MgLa2Y in I-4m2, (100) surface, 7.4 Å film by vdW-DF-cx -> workfunction 2.25 eV
Sr<sub>2</sub>Pd<sub>2</sub>Bi<sub>3</sub>, slab model of the (100) surface, about 11 Å thick (on the ordered crystal's own axes) by r2SCAN meta-GGA (remark: doubtful) -> workfunction 3.04 eV
Ni<sub>5</sub>Ge in No. 65, (010)-oriented surface, 5.2 Å film by PBEsol+SOC -> workfunction 5.05 eV
Zr5S2 in C2/c, (001) surface, 9.6 Å film by r2SCAN+SOC -> workfunction 3.47 eV
WSi in P4/nmm, (100) surface, 11.0 Å film by HSE06 hybrid DFT -> workfunction 4.33 eV
BaSr<sub>3</sub>Zn<sub>2</sub> in No. 99, (110)-oriented surface, 8.3 Å film by vdW-DF -> workfunction 1.17 eV
MnAu<sub>2</sub>Ga in No. 225, (110)-oriented surface, 6.7 Å film by WC -> workfunction 4.66 eV
LaGa<sub>4</sub>Al in No. 63, (110)-oriented surface, 12.9 Å film by DFT (PBEsol) -> workfunction 3.38 eV
MoN2 in P-6m2, (11-20) surface, 14.4 Å film by vdW-DF3-opt1 -> workfunction 3.67 eV
InSn<sub>3</sub> in No. 194, (0001)-oriented surface, 10.9 Å film by r2SCAN meta-GGA -> workfunction 4.15 eV
SrYSb in No. 139, (001)-oriented surface, 8.6 Å film by optPBE-vdW -> workfunction 2.40 eV
MoAl in No. 227, (110)-oriented surface, 6.5 Å film by r2SCAN meta-GGA -> workfunction 4.52 eV
Ca<sub>2</sub>CuAl<sub>3</sub> in No. 194, (10-10)-oriented surface, 9.7 Å film by r2SCAN meta-GGA -> workfunction 2.91 eV
Mg<sub>6</sub>In<sub>2</sub>Ga in No. 189, (10-10)-oriented surface, 13.9 Å film by r2SCAN+SOC -> workfunction 3.96 eV
Pt3AgCu8, (001) film, about 13 Å thick ({111} on the underlying cubic axes) by r2SCAN meta-GGA -> workfunction 4.85 eV
CaRhNiSi<sub>2</sub> in No. 119, (100)-oriented surface, 5.9 Å film by HSE06 hybrid DFT -> workfunction 4.03 eV
Ta<sub>2</sub>Co<sub>2</sub>Al in No. 127, (100)-oriented surface, 6.8 Å film by DFT (PBEsol) -> workfunction 4.26 eV
TaNb<sub>5</sub>Mo<sub>6</sub> in No. 71, (001)-oriented surface, 20.3 Å film by DFT (PBEsol) -> workfunction 4.55 eV
SrIrCoB<sub>2</sub> in No. 119, (100)-oriented surface, 7.5 Å film by HSE06 hybrid DFT -> workfunction 3.91 eV
TiCo2Sn in P4/mmm, (110) surface, 4.3 Å film by DFT (PBEsol) -> workfunction 4.58 eV
TaIrSi in Pnma, (001) surface, 10.9 Å film by r2SCAN meta-GGA -> workfunction 4.54 eV
CaRhSi in P4/nmm, (100) surface, 6.1 Å film by HISS -> workfunction 3.62 eV
La3RhIn3Sn2 in P-62m, (10-10) surface, 19.9 Å film by MGGAC -> workfunction 3.32 eV
L12 TiPd<sub>3</sub>, (311)-oriented surface, 7.0 Å film by DFT (PBEsol) -> workfunction 4.56 eV